Calculated properties

Task: estimate the B3LYP+D3(BJ)-ATM result for Ga6As2SbP3 [Cm].
Answer: calculated electronic band gap 1.34 eV

Task: estimate the PBE result for a (11-20)-oriented surface of ordered ZnS0.5Se0.5 [P3m1] (t_film = 5.9 Å).
Answer: calculated electronic band gap 2.45 eV